DFT results

tetragonal Pb2Pt in I4/mcm, no. 140
functional: PBE
net magnetization: 0.00 μ_B/atom

trigonal I6Mg2Pb in P-31m, no. 162
functional: HSE06+D3
net magnetization: 0.00 μ_B/atom

NbNi2Be3 in Pmn21
functional: r²SCAN
maximum magnetic moment on an individual atom: 0.28 μB
magnetisation μ_0M: 0.14 T
magnitude of the spin polarisation of the Fermi-level density of states: 33 %
magnetic energy difference ΔE = E_other − E_FM (lowest-energy other order): 5.5 meV per magnetic atom

orthorhombic O5YbZr2 in Cmcm, no. 63
functional: r²SCAN
incompressibility: 156 GPa